{"formula": "bixbyite indium oxide", "case": "nitrogen–hydrogen defect pair (N_O–H_i), overall spin moment 1 μB when the defect charge is +3, 0 μB when it is +2, metastable arrangement when it is +2", "xc": "r2SCAN meta-GGA", "remark": "it has rearranged away from the named sites; one charge is never the lowest (negative U); the pair isn't bound at some charges; such values missed their lab check", "reorganisation energy λ for q = +3, starting at the q = +2 equilibrium geometry [eV]": 0.98, "mean number of phonons emitted (Huang–Rhys factor) on relaxing in charge state +3 from the charge +2 geometry": 28, "1D effective phonon energy ħΩ, charge +3, +3/+2 CCD [meV]": 30, "reorganisation energy λ for q = +2, starting at the q = +3 equilibrium geometry [eV]": 1.22, "mean number of phonons emitted (Huang–Rhys factor) on relaxing in charge state +2 from the charge +3 geometry": 34, "1D effective phonon energy ħΩ, charge +2, +3/+2 CCD [meV]": 32}
{"formula": "NaTaO3 perovskite", "case": "(001) film, +2% epitaxial strain, P1 structure", "xc": "HSE06 on r2SCAN+rVV10 geometries", "remark": "not checked against measurements", "calculated band gap [eV]": 4.02}
{"formula": "the aqueous oxidation of the Si-H bond of SiH2(CH3)-H (a cluster model of hydrogen-rich SiC or SiCO) by H2O2", "case": "3 further explicit waters, etchant at 1 mol/L, one-step oxidation", "xc": "LC-ωPBE-D3(BJ)/SMD//B3LYP-D4", "remark": "this method missed its lab check", "relative Gibbs energy of the pre-reactive complex (25 °C, separated reactants as zero) [kJ mol⁻¹]": 28.1, "free-energy barrier from the separated reactants for formation of the Si–O and H–O bonds with cleavage of the Si–H and O–O bonds at 25 °C [kJ mol⁻¹]": 162.2, "ΔGPC relative to isolated reactants (T = 25 °C) [kJ mol⁻¹]": -405.4}
{"formula": "α-cristobalite SiO2(101) with 4.9 single silanols per nm²", "case": "C atom (in C4H11GaN2; bonded to 3 H and N; one of 3 alike) of the adsorbed product of the step O-Ga(NMe2)2* + H → O-Ga(NMe2)(NMeCH2)* + H2 (earlier: Ga(NMe2)3 monomer binds at O-H and loses NMe2 as HNMe2), coverage 0.61 per nm²", "xc": "HSE06 ΔSCF on r2SCAN+rVV10 geometries", "remark": "its lab check passed, but had no case like this; the product may have lower forms", "C 1s core-level binding energy (CLBE, from the surface's pre-adsorption vacuum level, aligned to one measured peak) [eV]": 291.50}
{"formula": "cleavage of the ring–O bond in cyclo[C(CH3)(O)CHCHCHCH]*, giving (MeCp)* and O*, on the (111) face of platinum", "xc": "harmonic transition-state theory on rev-vdW-DF2", "remark": "this method missed its lab check on barriers", "base-10 logarithm of the forward reaction rate constant in s⁻¹ at 200 °C": 3.5, "base-10 logarithm of the forward reaction rate constant in s⁻¹ at 300 °C": 5.3, "base-10 logarithm of the forward reaction rate constant in s⁻¹ at 400 °C": 6.5, "log10 kb (s⁻¹ per site, unit coverages) at 300 °C": 3.2}
{"formula": "amorphous ternary oxide containing indium and gallium in a mole ratio of 1 to 2", "case": "O atom (neighbours Ga at 1.95 Å (which has 5 O), In at 2.14 Å (5 O), In at 2.23 Å (6 O)), no defects, quench #5, broadening = 1 eV, energy calibrated to expt. ZnO peak", "xc": "r2SCAN with a full core hole", "remark": "such values missed their lab check; a learned potential made the glass", "onset energy of the oxygen K-edge NEXAFS spectrum at the 0.25 Mb level [eV]": 531.39, "normalized first moment of the O K-edge XAS spectrum over 528–548 eV [eV]": 538.32, "O K-edge XAS peak position (1st of 3 peaks) [eV]": 534.3, "O K-edge NEXAFS peak energy (2nd peak out of 3) [eV]": 538.4, "O K-edge absorption peak energy (3rd of 3 peaks) [eV]": 545.3}
{"formula": "adsorbate-free Au(111)", "case": "band of the rock of CH3 bonded to N (the 2nd highest in wavenumber of 4 such; one mode per cell) at the reacting site after the step SiMe3(NMe2) → SiMe3* + NMe2*, cell area 1.2 nm²", "xc": "r2SCAN+rVV10", "remark": "such values missed their lab check in r2SCAN+rVV10; the real surface's full reconstruction is left out; the product may have lower forms", "harmonic frequency [cm-1]": 1120, "harmonic band position after H → D exchange [cm-1]": 911}
{"formula": "dmap adsorbed on Ni-terminated δ-Ni2Si(100) (axes b < a < c) precovered with 15.3 Si per nm²", "case": "1.05 nm² cell, dmap: 1-dimethylamino-2-propoxide", "xc": "rev-vdW-DF2", "remark": "this method missed its lab check on clean surfaces", "formation energy ΔEf with respect to gaseous CH4, H2O, NH3 and H2 [eV]": 2.60, "ΔE_ads relative to the clean surface (positive = weaker adsorption) [eV]": -0.01}
{"formula": "atomic H adsorbed on Al-terminated Al3Ta(110) precovered with 8.6 Cl per nm²", "case": "1.4 nm² cell", "xc": "rev-vdW-DF2", "remark": "the surface itself rearranges; the layer rearranges into a lower form than its reference; the layer has a lower arrangement that the search missed; may include a further rebuilding of the surface", "shortest H–Ta bond length between adsorbate and surface [Å]": 1.86, "shortest H–Al bond length between adsorbate and surface [Å]": 1.95}
{"formula": "TiN(001)/a-HfO2/TiN(001) stack", "case": "Ti atom (bonded to 1 H at 1.77 Å and 6 N at 2.11 to 2.17 Å; bonded to the added H; 2.1 Å into the electrode from the electrode's outer plane) at interstitial H (3.2 Å into the electrode from the electrode's outer plane) in a stack", "xc": "r2SCAN meta-GGA", "remark": "one small model of the interface; the stack has a lower, rebuilt form", "q_Bader(Ti) in the ground state [e]": 1.80}
{"formula": "wurtzite GaN with 4.17% of the anions replaced by As", "case": "fully relaxed Ga48N46As2 supercell", "xc": "GGA-PBEsol", "remark": "not checked against measurements", "√(C33^D/ρ) [km/s]": 7.76}
{"formula": "reaction Co(EtCp)2(g) + 4 chd(g) → Co(s) + 19/3 C6H6(g) + 6 H2(g)", "case": "chd: 1,3-cyclohexadiene", "xc": "RPBE//rev-vdW-DF2", "remark": "this method missed its lab check, putting depositions too far uphill", "electronic reaction energy ΔEr [eV]": -1.28, "free energy change of the reaction at 200 °C, 1 bar of each gas [eV]": -6.60, "free energy change of the reaction at 300 °C, 1 bar of each gas [eV]": -7.44, "free energy change of the reaction at 400 °C, 1 bar of each gas [eV]": -8.31}